| Compound | Space group | Case | Functional | Remark | Formation energy [eV] |
|---|---|---|---|---|---|
| Cu2ScGaO4 | P-3m1, no. 164 | Va_{Ga}^{0}, pure-element reservoirs, 32-atom supercell | PET-OMat-S (machine-learned potential) | - | 6.33 |
| 2H delafossite CuGaO2 | - | Va_{Cu}^{0}, pure-element reservoirs, 32-atom supercell | GGA-PBEsol | - | 1.12 |
| AgAl3 | P4/mmm | neutral Al vacancy (next to 12 Al), under -1% of biaxial strain in the (001) plane, 32-atom cell, Ag-rich | RPBE | doubtful: it includes the strain energy of another functional's geometry | 0.82 |
| ordered Hf0.5Zr0.5O2 | P-4m2, no. 115 | Va_{O}^{0} (next to 2 Zr), pure-element reservoirs, 24-atom supercell | SevenNet-0 (machine-learned potential) | - | 6.19 |
| ordered GaP0.75As0.25 | Amm2, no. 38 | P_{i}^{0}, pure-element reservoirs, 32-atom supercell | MACE-MPA-0 (machine-learned potential) | - | 2.89 |
| C14 HfAl2 | P63/mmc | neutral Hf-on-Al antisite (site 1 of 2), 36-atom cell, Al-rich | r²SCAN | - | 3.49 |
| HfPtSe2Te2 | - | Va_{Te}^{0} (next to 1 Hf and 2 Pt) in a sheet, pure-element reservoirs, 36-atom supercell | GGA-PBE | doubtful: it includes the strain energy of another functional's geometry | 0.98 |
| GeSi15 | Amm2 | neutral Si vacancy (site 7 of 8), 32-atom cell, Ge-rich | r²SCAN | - | 3.77 |